{"compound": "gas-phase reaction AsCl2(SMe) → AsCl2 + SMe", "method": "a collision-limit estimate on ωB97M(2)//PBE0-D3(BJ)", "remark": "not checked against measurements", "log10(k∞,max/s⁻¹) at 200 °C": -8.3, "log10(k∞,max/s⁻¹) at 300 °C": -3.6, "log10(k∞,max/s⁻¹) at 400 °C": -0.3}
{"compound": "the gas-phase reaction SiEt2 → SiEt + Et", "method": "a collision-limit estimate on ωB97M(2)//PBE0-D3(BJ)", "remark": "not checked against measurements", "log10(k∞,max/s⁻¹) at 200 °C": -13.3, "log10(k∞,max/s⁻¹) at 300 °C": -7.6, "log10(k∞,max/s⁻¹) at 400 °C": -3.5}
{"compound": "gas-phase reaction Zr(NMe2)3(Me-amd) → Zr(NMe2)3 + Me-amd", "system": "Me-amd: N,N'-dimethylacetamidinato", "method": "a collision-limit estimate on ωB97M(2)//PBE0-D3(BJ)", "remark": "not checked against measurements", "log10(k∞,max/s⁻¹) at 200 °C": -30.2, "log10(k∞,max/s⁻¹) at 300 °C": -21.5, "log10(k∞,max/s⁻¹) at 400 °C": -15.3}
{"compound": "gas-phase reaction Zr(OMe)4(NHMe2) → Zr(OMe)4 + HNMe2", "method": "a collision-limit estimate on ωB97M-V//PBE0-D3(BJ)", "remark": "not checked against measurements", "log10(k∞,max/s⁻¹) at 200 °C": 9.8, "log10(k∞,max/s⁻¹) at 300 °C": 11.1, "log10(k∞,max/s⁻¹) at 400 °C": 12.0}
{"compound": "the gas-phase reaction Ir(allyl)(cod) → Ir(allyl) + cod", "system": "cod: 1,5-cyclooctadiene", "method": "a collision-limit estimate on PBE0-D3(BJ)", "remark": "not checked against measurements", "log10(k∞,max/s⁻¹) at 200 °C": -22.8, "log10(k∞,max/s⁻¹) at 300 °C": -15.4, "log10(k∞,max/s⁻¹) at 400 °C": -10.1}
{"compound": "gas-phase reaction GaMe(NMe2)2 → GaMe(NMe2) + NMe2", "method": "a collision-limit estimate on ωB97M(2)//PBE0-D3(BJ)", "remark": "not checked against measurements", "log10(k∞,max/s⁻¹) at 200 °C": -15.7, "log10(k∞,max/s⁻¹) at 300 °C": -9.6, "log10(k∞,max/s⁻¹) at 400 °C": -5.3}
{"compound": "the gas-phase reaction ScCp2(CF3) → ScCp2 + CF3", "method": "a collision-limit estimate on r2SCAN-D4//PBE0-D3(BJ)", "remark": "not checked against measurements", "log10(k∞,max/s⁻¹) at 200 °C": -15.1, "log10(k∞,max/s⁻¹) at 300 °C": -9.2, "log10(k∞,max/s⁻¹) at 400 °C": -5.1}
{"compound": "gas-phase reaction AsCl2I → AsCl2 + I", "method": "a collision-limit estimate on ωB97M-V//PBE0-D3(BJ)", "remark": "not checked against measurements", "log10(k∞,max/s⁻¹) at 200 °C": -2.7, "log10(k∞,max/s⁻¹) at 300 °C": 0.6, "log10(k∞,max/s⁻¹) at 400 °C": 2.9}
{"compound": "the gas-phase reaction Si(NMe2)3(StBu) → Si(NMe2)3 + StBu", "method": "a collision-limit estimate on PBE0-D3(BJ)", "remark": "not checked against measurements", "log10(k∞,max/s⁻¹) at 200 °C": -19.2, "log10(k∞,max/s⁻¹) at 300 °C": -12.1, "log10(k∞,max/s⁻¹) at 400 °C": -7.2}
{"compound": "gas-phase reaction Mg(NMe2)2 → Mg(NMe2) + NMe2", "method": "a collision-limit estimate on PBE0-D3(BJ)", "remark": "not checked against measurements", "log10(k∞,max/s⁻¹) at 200 °C": -8.9, "log10(k∞,max/s⁻¹) at 300 °C": -4.0, "log10(k∞,max/s⁻¹) at 400 °C": -0.5}
{"compound": "gas-phase reaction Zr(SiH3)(NMe2)3 → Zr(SiH3)(NMe2)2 + NMe2", "method": "a collision-limit estimate on PBE0-D3(BJ)", "remark": "not checked against measurements", "log10(k∞,max/s⁻¹) at 200 °C": -20.8, "log10(k∞,max/s⁻¹) at 300 °C": -13.5, "log10(k∞,max/s⁻¹) at 400 °C": -8.5}
{"compound": "the gas-phase reaction AlH2(NH2) → AlH2 + NH2", "method": "a collision-limit estimate on CCSD(T)//PBE0-D3(BJ)", "remark": "not checked against measurements", "log10(k∞,max/s⁻¹) at 200 °C": -32.2, "log10(k∞,max/s⁻¹) at 300 °C": -23.4, "log10(k∞,max/s⁻¹) at 400 °C": -17.3}
{"compound": "gas-phase reaction Pt(CO)3(PF3) → Pt(CO)3 + PF3", "method": "a collision-limit estimate on ωB97M-V//PBE0-D3(BJ)", "remark": "not checked against measurements", "log10(k∞,max/s⁻¹) at 200 °C": 10.3, "log10(k∞,max/s⁻¹) at 300 °C": 11.8, "log10(k∞,max/s⁻¹) at 400 °C": 12.8}
{"compound": "gas-phase reaction TaCl4(hmds) → TaCl4 + hmds", "system": "hmds: bis(trimethylsilyl)amido", "method": "a collision-limit estimate on CCSD(T)//PBE0-D3(BJ)", "remark": "not checked against measurements", "log10(k∞,max/s⁻¹) at 200 °C": -20.3, "log10(k∞,max/s⁻¹) at 300 °C": -13.0, "log10(k∞,max/s⁻¹) at 400 °C": -7.9}
{"compound": "gas-phase reaction ZrF2(OH)2 → ZrF(OH)2 + F", "method": "a collision-limit estimate on r2SCAN-D4//PBE0-D3(BJ)", "remark": "not checked against measurements", "log10(k∞,max/s⁻¹) at 200 °C": -54.5, "log10(k∞,max/s⁻¹) at 300 °C": -42.1, "log10(k∞,max/s⁻¹) at 400 °C": -33.4}
{"compound": "gas-phase reaction GaMe3(NHMe2) → GaMe3 + HNMe2", "method": "a collision-limit estimate on ωB97M-V//PBE0-D3(BJ)", "remark": "not checked against measurements", "log10(k∞,max/s⁻¹) at 200 °C": 9.3, "log10(k∞,max/s⁻¹) at 300 °C": 10.8, "log10(k∞,max/s⁻¹) at 400 °C": 11.9}
{"compound": "gas-phase reaction [Ca(NEt2)2]2 → 2 Ca(NEt2)2", "method": "a collision-limit estimate on PBE0-D3(BJ)", "remark": "not checked against measurements", "log10(k∞,max/s⁻¹) at 200 °C": -3.7, "log10(k∞,max/s⁻¹) at 300 °C": 0.6, "log10(k∞,max/s⁻¹) at 400 °C": 3.6}
{"compound": "gas-phase reaction GeCl3(StBu) → GeCl3 + StBu", "method": "a collision-limit estimate on CCSD(T)//PBE0-D3(BJ)", "remark": "not checked against measurements", "log10(k∞,max/s⁻¹) at 200 °C": -14.3, "log10(k∞,max/s⁻¹) at 300 °C": -8.4, "log10(k∞,max/s⁻¹) at 400 °C": -4.2}
{"compound": "gas-phase reaction [GaH2F]2 → 2 GaH2F", "method": "a collision-limit estimate on ωB97M-V//PBE0-D3(BJ)", "remark": "not checked against measurements", "log10(k∞,max/s⁻¹) at 200 °C": 0.6, "log10(k∞,max/s⁻¹) at 300 °C": 3.7, "log10(k∞,max/s⁻¹) at 400 °C": 5.8}
{"compound": "gas-phase reaction AsH2(iPr) → AsH2 + iPr", "method": "a collision-limit estimate on r2SCAN-D4//PBE0-D3(BJ)", "remark": "not checked against measurements", "log10(k∞,max/s⁻¹) at 200 °C": -5.2, "log10(k∞,max/s⁻¹) at 300 °C": -1.0, "log10(k∞,max/s⁻¹) at 400 °C": 1.9}
{"compound": "the gas-phase reaction [Y(OEt)3]2 → 2 Y(OEt)3", "method": "a collision-limit estimate on r2SCAN-D4//PBE0-D3(BJ)", "remark": "not checked against measurements", "log10(k∞,max/s⁻¹) at 200 °C": -6.2, "log10(k∞,max/s⁻¹) at 300 °C": -1.0, "log10(k∞,max/s⁻¹) at 400 °C": 2.6}
{"compound": "gas-phase reaction B(vinyl)Cl2 → BCl2 + vinyl", "method": "a collision-limit estimate on ωB97M-V//PBE0-D3(BJ)", "remark": "not checked against measurements", "log10(k∞,max/s⁻¹) at 200 °C": -35.2, "log10(k∞,max/s⁻¹) at 300 °C": -25.7, "log10(k∞,max/s⁻¹) at 400 °C": -19.1}
{"compound": "gas-phase reaction InFCl2 → InCl2 + F", "method": "a collision-limit estimate on CCSD(T)//PBE0-D3(BJ)", "remark": "not checked against measurements", "log10(k∞,max/s⁻¹) at 200 °C": -31.0, "log10(k∞,max/s⁻¹) at 300 °C": -22.7, "log10(k∞,max/s⁻¹) at 400 °C": -16.8}
{"compound": "gas-phase reaction BF3(thf) → BF3 + THF", "system": "thf: tetrahydrofuran", "method": "a collision-limit estimate on PBE0-D3(BJ)", "remark": "not checked against measurements", "log10(k∞,max/s⁻¹) at 200 °C": 11.2, "log10(k∞,max/s⁻¹) at 300 °C": 12.4}
{"compound": "gas-phase reaction TiCp2Me2 → TiCpMe2 + Cp", "method": "a collision-limit estimate on r2SCAN-D4//PBE0-D3(BJ)", "remark": "not checked against measurements", "log10(k∞,max/s⁻¹) at 200 °C": -12.4, "log10(k∞,max/s⁻¹) at 300 °C": -6.4, "log10(k∞,max/s⁻¹) at 400 °C": -2.2}
{"compound": "gas-phase reaction ZnMe(hmds) → ZnMe + hmds", "system": "hmds: bis(trimethylsilyl)amido", "method": "a collision-limit estimate on r2SCAN-D4//PBE0-D3(BJ)", "remark": "not checked against measurements", "log10(k∞,max/s⁻¹) at 200 °C": -22.1, "log10(k∞,max/s⁻¹) at 300 °C": -14.9, "log10(k∞,max/s⁻¹) at 400 °C": -9.8}
{"compound": "gas-phase reaction ZnH → Zn + H", "method": "a collision-limit estimate on ωB97M-V//PBE0-D3(BJ)", "remark": "not checked against measurements", "log10(k∞,max/s⁻¹) at 200 °C": 4.2, "log10(k∞,max/s⁻¹) at 300 °C": 6.0, "log10(k∞,max/s⁻¹) at 400 °C": 7.3}
{"compound": "gas-phase reaction CuCp(NMe3) → CuCp + NMe3", "method": "a collision-limit estimate on ωB97M-V//PBE0-D3(BJ)", "remark": "not checked against measurements; unsure, as CCSD(T) disagrees", "log10(k∞,max/s⁻¹) at 200 °C": 1.1, "log10(k∞,max/s⁻¹) at 300 °C": 3.9, "log10(k∞,max/s⁻¹) at 400 °C": 5.9}
{"compound": "gas-phase reaction Si(iPr)4 → Si(iPr)3 + iPr", "method": "a collision-limit estimate on PBE0-D3(BJ)", "remark": "not checked against measurements", "log10(k∞,max/s⁻¹) at 200 °C": -13.8, "log10(k∞,max/s⁻¹) at 300 °C": -7.7, "log10(k∞,max/s⁻¹) at 400 °C": -3.3}
{"compound": "gas-phase reaction ZnH(NH2) → ZnH + NH2", "method": "a collision-limit estimate on PBE0-D3(BJ)", "remark": "not checked against measurements", "log10(k∞,max/s⁻¹) at 200 °C": -20.6, "log10(k∞,max/s⁻¹) at 300 °C": -14.0, "log10(k∞,max/s⁻¹) at 400 °C": -9.4}
{"compound": "gas-phase reaction CrO2(OiPr)2 → CrO2(OiPr) + OiPr", "method": "a collision-limit estimate on PBE0-D3(BJ)", "remark": "not checked against measurements", "log10(k∞,max/s⁻¹) at 200 °C": -10.7, "log10(k∞,max/s⁻¹) at 300 °C": -5.2, "log10(k∞,max/s⁻¹) at 400 °C": -1.3}
{"compound": "gas-phase reaction InH2I → InH2 + I", "method": "a collision-limit estimate on ωB97M-V//PBE0-D3(BJ)", "remark": "not checked against measurements", "log10(k∞,max/s⁻¹) at 200 °C": -16.0, "log10(k∞,max/s⁻¹) at 300 °C": -10.5, "log10(k∞,max/s⁻¹) at 400 °C": -6.6}